Simulation summary

Calculations on a (010)-oriented copper zinc silicon sulfide surface (Pmn2₁) (Cu₂S₂ termination above SiS) with r²SCAN yield a vertical relaxation of surface copper (negative towards the centre of the slab) of -0.52 angstrom and a vertical relaxation of surface sulfur (negative towards the centre of the slab) of 0.09 angstrom.